Calculated properties

1. gas-phase dissociation V(NtBu)H3⁻ → VH3 + NtBu⁻: ωB97M-V//ωB97X-D3(BJ) (remark: not checked against measurements; unsure, as CCSD(T) disagrees; the double hybrid and the other functionals disagree) energy change on dissociation at 0 K 5.42 eV
2. the gas-phase dissociation Sn(OEt)4⁻ → Sn(OEt)3 + OEt⁻: ωB97M-V//ωB97X-D3(BJ) (remark: not checked against measurements) energy change on dissociation at 0 K 2.77 eV